Q: What does r²SCAN+rVV10 give for rhombohedral Ge2Te5 (#166)?
A: The calculated density is 6.57 g/cc, the formation energy ΔEcp relative to the most competing phases is 59 meV/atom, the atomization energy per atom is 2.93 eV per atom and the density of states at the Fermi level is 0.12 per eV per atom.

Task: estimate the DFT (r2SCAN) result for monoclinic Pt7Y16Ge8 (#6).
Answer: calculated density 7.66 g/cc, formation energy ΔEcp relative to the most competing phases 37 meV/atom, atomization energy per atom 5.55 eV per atom and density of states at the Fermi level 0.31 per eV per atom

Task: estimate the DFT (r2SCAN) result for orthorhombic RhLuO3 (#29).
Answer: calculated density 9.34 g/cc and atomization energy per atom 5.93 eV per atom

Task: estimate the DFT (r2SCAN) result for WPt2 (Cmcm).
Answer: calculated density 20.91 g/cc, formation energy ΔEcp relative to the most competing phases 16 meV/atom, atomization energy per atom 6.78 eV per atom and density of states at the Fermi level 0.50 per eV per atom

Task: estimate the DFT (r2SCAN) result for orthorhombic Co2Fe3Si5 (#19).
Answer: calculated density 6.58 g/cc, formation energy ΔEcp relative to the most competing phases 3 meV/atom, atomization energy per atom 5.05 eV per atom and density of states at the Fermi level 0.21 per eV per atom

Q: What does r²SCAN+rVV10 give for monoclinic GaCuGe2P4 (#7)?
A: The calculated density is 4.36 g/cc, the formation energy ΔEcp relative to the most competing phases is 13 meV/atom and the atomization energy per atom is 3.92 eV per atom.

Q: What does DFT (r2SCAN) give for orthorhombic TaO5As (#36)?
A: The calculated density is 5.11 g/cc and the atomization energy per atom is 5.80 eV per atom.

Task: estimate the DFT (r2SCAN) result for LiSr5GdMg5O12 (P21/m).
Answer: calculated density 4.88 g/cc, formation energy ΔEcp relative to the most competing phases 89 meV/atom and atomization energy per atom 5.29 eV per atom

Q: What does DFT (r2SCAN) give for tetragonal SnRh6U (#123)?
A: The calculated density is 13.04 g/cc, the formation energy ΔEcp relative to the most competing phases is -12 meV/atom, the atomization energy per atom is 5.68 eV per atom and the density of states at the Fermi level is 0.76 per eV per atom.

Q: What does DFT (r2SCAN) give for orthorhombic Hf3O3N2 (#36)?
A: The calculated density is 9.15 g/cc, the formation energy ΔEcp relative to the most competing phases is -18 meV/atom and the atomization energy per atom is 7.64 eV per atom.

Task: estimate the r²SCAN+rVV10 result for rhombohedral ThBaO3 (#148).
Answer: calculated density 7.22 g/cc, formation energy ΔEcp relative to the most competing phases 83 meV/atom and atomization energy per atom 7.03 eV per atom
When ThBaO3 (phase not stated) is measured, the density is 7.66 g/cm³ (given as specific gravity).

Task: estimate the DFT (r2SCAN) result for orthorhombic CaBiZnO6As (#62).
Answer: calculated density 5.70 g/cc, formation energy ΔEcp relative to the most competing phases 26 meV/atom and atomization energy per atom 4.49 eV per atom

Q: What does r²SCAN+rVV10 give for NiIrSi2 (Pmn21)?
A: The calculated density is 9.69 g/cc, the formation energy ΔEcp relative to the most competing phases is 0 meV/atom, the atomization energy per atom is 6.17 eV per atom and the density of states at the Fermi level is 0.15 per eV per atom.

Q: What does DFT (r2SCAN) give for orthorhombic CsOCN (#46)?
A: The calculated density is 3.40 g/cc, the formation energy ΔEcp relative to the most competing phases is -21 meV/atom and the atomization energy per atom is 5.07 eV per atom.

Q: What does DFT (r2SCAN) give for triclinic Rh6Na11KF36 (#1)?
A: The calculated density is 3.40 g/cc, the formation energy ΔEcp relative to the most competing phases is 5 meV/atom and the atomization energy per atom is 3.81 eV per atom.

Task: estimate the DFT (r2SCAN) result for rhombohedral Re5W3Zr4 (#166).
Answer: calculated density 14.36 g/cc, formation energy ΔEcp relative to the most competing phases 27 meV/atom, atomization energy per atom 7.33 eV per atom and density of states at the Fermi level 0.80 per eV per atom

Q: What does DFT (r2SCAN) give for tetragonal Cu2AsO4 (#141)?
A: The calculated density is 5.56 g/cc, the formation energy ΔEcp relative to the most competing phases is 50 meV/atom, the atomization energy per atom is 4.10 eV per atom and the density of states at the Fermi level is 0.40 per eV per atom.

Q: What does DFT (r2SCAN) give for Ag3Cu4O8 (P-1)?
A: The calculated density is 6.33 g/cc, the formation energy ΔEcp relative to the most competing phases is 52 meV/atom, the atomization energy per atom is 3.59 eV per atom and the density of states at the Fermi level is 0.34 per eV per atom.

Q: What does DFT (r2SCAN) give for monoclinic IrBa4O7 (#7)?
A: The calculated density is 6.90 g/cc, the formation energy ΔEcp relative to the most competing phases is -34 meV/atom and the atomization energy per atom is 5.28 eV per atom.

Task: estimate the r²SCAN+rVV10 result for orthorhombic RbCsTe3 (#36).
Answer: calculated density 4.67 g/cc, formation energy ΔEcp relative to the most competing phases 12 meV/atom and atomization energy per atom 2.71 eV per atom

Task: estimate the DFT (r2SCAN) result for hexagonal SrO (#194).
Answer: calculated density 4.24 g/cc, formation energy ΔEcp relative to the most competing phases 86 meV/atom and atomization energy per atom 5.21 eV per atom
In the lab, SrO (Fm-3m) shows a cohesive energy of 5.2 eV per atom (atomization enthalpy at 298 K, from measured heats, thermochemical cycle). In the lab, SrO (rock-salt, Fm-3m) shows a density of 5.1 g/cm³.

Q: What does r²SCAN+rVV10 give for scheelite HfGeO4?
A: The calculated density is 8.50 g/cc, the formation energy ΔEcp relative to the most competing phases is -21 meV/atom and the atomization energy per atom is 6.59 eV per atom.

Task: estimate the r²SCAN+rVV10 result for tetragonal Sn4In8Zn3TcSb16 (#115).
Answer: calculated density 5.74 g/cc, formation energy ΔEcp relative to the most competing phases 81 meV/atom, atomization energy per atom 2.92 eV per atom and density of states at the Fermi level 0.11 per eV per atom

Task: estimate the DFT (r2SCAN) result for triclinic Al2Ge2O7 (#2).
Answer: calculated density 5.18 g/cc, formation energy ΔEcp relative to the most competing phases 33 meV/atom and atomization energy per atom 5.64 eV per atom